{"compound": "dissociation of adsorbed Ru(cyclo[CH2CHCHCHCHCH])(C6H6) into Ru(C6H6)* and cyclo[CH2CHCHCHCHCH]* on Ru(0001)", "method": "harmonic transition-state theory on RPBE//rev-vdW-DF2", "remark": "an adsorbate's ring lies on the surface, and has nearly left its metal; the barrier may be far too high, as the path may not begin at the reactant's lowest pose", "log10 k_fwd (s⁻¹) at 200 °C": 12.5, "log10 k_fwd (s⁻¹) at 300 °C": 12.8, "log10 k_fwd (s⁻¹) at 400 °C": 13.1}
{"compound": "reaction Ni(CH2CHCH2)(Cp)* → Ni(Cp)* + CH2CHCH2* on Si-terminated NiSi2(111) precovered with 5.2 H per nm²", "system": "surface cell area 1.15 nm²", "method": "harmonic transition-state theory on rev-vdW-DF2", "remark": "this method missed its lab check on clean surfaces' barriers; the layer rearranges into a higher form than its reference, and a lower one may exist; DFT didn't follow the whole path; may be too fast, as any rise to the separated fragments isn't counted", "log10 k_fwd (s⁻¹) at 200 °C": 8.5, "log10 k_fwd (s⁻¹) at 300 °C": 9.5, "log10 k_fwd (s⁻¹) at 400 °C": 10.2, "log10 of the reactive sticking coefficient at 300 °C, neglecting site blocking by the layer": 0.0}
{"compound": "dmap release from adsorbed Al(dmap)(CH3)2, Al(dmap)(CH3)2* → Al(CH3)2* + dmap*, on Al-terminated Ni2Al3(10-11)", "system": "dmap: 1-dimethylamino-2-propoxide", "method": "harmonic transition-state theory on r2SCAN+rVV10//rev-vdW-DF2", "remark": "the same calculation in rev-vdW-DF2 missed its lab check on barriers; the barrier may be too low, as DFT didn't follow the whole path; DFT didn't follow the whole path", "log10 k_fwd (s⁻¹) at 200 °C": 7.9, "log10 k_fwd (s⁻¹) at 300 °C": 8.7, "log10 k_fwd (s⁻¹) at 400 °C": 9.3, "common logarithm of the rate constant of the back reaction in s⁻¹ per site, at 300 °C and unit coverages": 4.8, "log10 of the reaction probability per gas-surface collision at 300 °C": 0.0}
{"compound": "*HCOOH → *HCOO + *H on CO*-precovered Mo(110), 7.1 CO* nm⁻²", "system": "surface cell area 1.12 nm²", "method": "harmonic transition-state theory on r2SCAN+rVV10//rev-vdW-DF2", "remark": "the same calculation in rev-vdW-DF2 missed its lab check on clean surfaces' barriers; the layer rearranges into a higher form than its reference, and a lower one may exist", "log10 k_fwd (s⁻¹) at 200 °C": 6.6, "log10 k_fwd (s⁻¹) at 300 °C": 7.8, "log10 k_fwd (s⁻¹) at 400 °C": 8.6, "common logarithm of the rate constant of the back reaction in s⁻¹ per site, at 300 °C and unit coverages": -0.9}
{"compound": "the reaction C2H2* → 2 CH* on Al/Cu-terminated θ-CuAl2(101)", "method": "harmonic transition-state theory on RPBE//rev-vdW-DF2", "remark": "the saddle has no imaginary mode on a rigid slab", "log10 k_fwd (s⁻¹) at 200 °C": -4.8, "log10 k_fwd (s⁻¹) at 300 °C": -1.7, "log10 k_fwd (s⁻¹) at 400 °C": 0.6, "common logarithm of the rate constant of the back reaction in s⁻¹ per site, at 300 °C and unit coverages": 6.7, "log10 of the reaction probability per gas-surface collision at 300 °C": -6.4}
{"compound": "SiF2CH3* → CH3* + SiF2* on the Ni/Si-terminated NiSi(010) surface (b < a < c)", "method": "harmonic transition-state theory on RPBE//rev-vdW-DF2", "log10 k_fwd (s⁻¹) at 200 °C": 0.9, "log10 k_fwd (s⁻¹) at 300 °C": 2.8, "log10 k_fwd (s⁻¹) at 400 °C": 4.2, "common logarithm of the rate constant of the back reaction in s⁻¹ per site, at 300 °C and unit coverages": 1.3}
{"compound": "reaction of adsorbed Ir(CH2CHCH2)(CO)3 with adsorbed O to give adsorbed Ir(CH2CHCH)(CO)3 and adsorbed OH on Ir(211) pre-covered with 7.7 O atoms per nm²", "system": "surface cell area 1.82 nm²", "method": "harmonic transition-state theory on rev-vdW-DF2", "remark": "this method missed its lab check on clean surfaces' barriers; an adsorbed state may be short-lived; it may split as it lands; only an estimate, as no saddle converged; may be too fast, as any rise to the separated fragments isn't counted", "lg(kf/s⁻¹) at 200 °C, site-normalised, unit coverages": 3.1, "lg(kf/s⁻¹) at 300 °C, site-normalised, unit coverages": 4.8, "lg(kf/s⁻¹) at 400 °C, site-normalised, unit coverages": 6.0}
{"compound": "reaction Rh(EtCp)(chd)* + O* → Rh(cyclo[C(CHCH3)CHCHCHCH])(chd)* + OH* on Rh(111) precovered with 7.6 O per nm²", "system": "1.57 nm² cell, chd: 1,3-cyclohexadiene", "method": "harmonic transition-state theory on optB88-vdW//rev-vdW-DF2", "remark": "the same calculation in rev-vdW-DF2 missed its lab check on clean surfaces' barriers; the layer rearranges into a lower form than its reference; includes a transfer of charge that depends on the cell, and is probably overstated; the layer has a lower arrangement that the search missed; the search may have missed a lower arrangement of the layer; may be too fast, as any rise to the separated fragments isn't counted", "lg(kf/s⁻¹) at 200 °C, site-normalised, unit coverages": 4.7, "lg(kf/s⁻¹) at 300 °C, site-normalised, unit coverages": 6.2, "lg(kf/s⁻¹) at 400 °C, site-normalised, unit coverages": 7.2}